Computed values

According to HSE, a sheet of CaMnCl4 (P2/m) (1 layer) has a conduction band minimum below the vacuum level of 2.9 eV. According to MACE-MPA-0 (machine-learned potential), a neutral native Ca interstitial in rhombohedral Ca2SnBiO6 (R3) (30-atom cell, chemical potentials of the pure elements) has an energy of formation of -3.1 eV. According to DFT-LDA, Al substituting for B in monoclinic Tl3BS3 (P2_1/m) (site fraction 1/4) has a calculated largest energy gap near the Fermi level of 0.813 eV and a calculated highest occupied to lowest unoccupied eigenvalue gap of 0.813 eV. At the r²SCAN level, Zn substituting for Al (site 1 of 2) in GaAl3As4 (I-42m) (1 in 15) shows a lattice constant a of 5.674 angstrom, a c-axis length of 11.34 angstrom, an average distance from the impurity site to the 4 nearest atoms of 2.447 angstrom and an atomic volume change ΔΩ/Ω0 of -0.116 %. At the HSE level, the (110) face of monoclinic ordered Ba0.2Ca0.8Te (C2/m) (thickness t = 8.6 Å) shows a calculated lowest direct bandgap of 2.439 eV. According to r²SCAN, a neutral vacant Zn site (site 1 of 3) in tetragonal CaZn11 (I4_1/amd) (24 atoms/cell) has a mean density of states in a window of roughly ±0.4 eV centred on EF of 0.216 states/eV per atom. At the GAM level, Mn3Au4 (I4/mmm) (remark: not the ground state) shows a mean density of states in a window of roughly ±0.2 eV centred on EF of 0.609 states/eV per atom, a spin polarization ratio near the Fermi energy of -49.20 % and a maximum local spin moment of 4.020 μ_B. According to GGA-PBEsol, Sn substituting for In in Hf5NbIn2 (C2/m) (1 in 8) (remark: doubtful: it relaxed to a cell whose proportions differ from the given one's by over 8%) has a substitution energy of -0.2 eV. According to GGA-PBEsol, a neutral native P interstitial in monoclinic CsNbP2O8 (C2/m) (36 atoms/cell) has a total spin magnetic moment of the cell of 1 μ_B and a maximum local spin moment of 0.233 μ_B. According to r²SCAN, the (010) face of monoclinic Sn5HgSe6 (C2/m) (thickness t = 18.8 Å) has a mean density of states in a window of roughly ±0.2 eV centred on EF of 0.193 states/eV per atom. According to HSE, the (110) face of tetragonal TiAu2Cu (P4/mmm) (thickness t = 6.3 Å) has a mean density of states in a window of roughly ±0.2 eV centred on EF of 0.370 states/eV per atom, a spin polarization ratio near the Fermi energy of 8.24 % and a maximum local spin moment of 1.044 μ_B. According to HSE, Ti substituting for Zr in Zr2C (P-3m1) (25% Ti) has a mean density of states in a window of roughly ±0.4 eV centred on EF of 0.522 states/eV per atom. At the GGA-PBEsol level, the (010) face of orthorhombic PdNiGeSi (Pmc2_1) (thickness t = 17.8 Å) shows a mean density of states in a window of roughly ±0.2 eV centred on EF of 0.423 states/eV per atom. At the AM05 level, a neutral vacant N site (site 2 of 6) in orthorhombic ordered In0.125Ga0.25Al0.625N (Pmm2) (32 atoms/cell) (remark: doubtful) shows a total spin magnetic moment of the cell of 0.204 μ_B and a maximum local spin moment of 0.043 μ_B. At the r²SCAN level, the (110) face of tetragonal CoPt2 (I4_1/amd) (thickness t = 5.4 Å) shows a calculated Eg of 0.0 eV. According to MACE-MPA-0 (machine-learned potential), tetragonal Pd7GaAs2 (I4/mmm) (remark: without LO-TO splitting) has a highest optical phonon frequency at Γ of 209 cm⁻¹. At the GGA-PBEsol level, the (11-20) face of trigonal Ni2Ag2In5Bi (P3m1) (thickness t = 9.0 Å) shows a work function Φ of 4.1 eV. At the vdW-DF-cx level, Sb substituting for Cr in cubic Cr2Ir (Fd-3m) (site fraction 1/16) shows a mean density of states in a window of roughly ±0.4 eV centred on EF of 0.906 states/eV per atom. At the r2SCAN+D3(BJ)-ATM+SOC level, an atomically thin sheet of trigonal LaGeI (P-3m1) (1-layer slab) shows a cleavage energy of 0.2 J m⁻². At the r²SCAN level, Se substituting for As in orthorhombic In2Ga5As2Sb5 (Imm2) (site fraction 1/4) shows a lattice constant a of 4.371 angstrom, a b-axis length of 30.44 angstrom, a c-axis length of 6.125 angstrom, an average distance from the impurity site to the 4 nearest atoms of 2.665 angstrom and an atomic volume change ΔΩ/Ω0 of 1.326 %. At the GGA-PBEsol level, the (10-10) face of hexagonal UPtSn (P-62m) (thickness t = 12.6 Å) shows a mean density of states in a window of roughly ±0.2 eV centred on EF of 2.321 states/eV per atom and a spin polarization ratio near the Fermi energy of 70.35 %. According to HISS+SOC, the (100) face of monoclinic MgPb4Se5 (C2/m) (thickness t = 6.1 Å) has a calculated lowest direct bandgap of 1.333 eV. At the r²SCAN level, the (11-20) surface of InAl3As2Sb2 (P3m1) (10.6 Å film) shows an ionization energy of 5.0 eV. According to HSE, the (001) surface of NbRhNi2 (Pmmn) (4.6 Å film) has a mean density of states in a window of roughly ±0.2 eV centred on EF of 0.477 states/eV per atom.